First-principles data

KLiBi2O6 in R32, -3% uniaxial strain along [1-100] | CHGNet 0.3.0+D3(BJ) (machine-learned potential) | energy relative to the unstrained structure 1.007 meV/atom | uniaxial stress σ (positive in tension) -3.340 GPa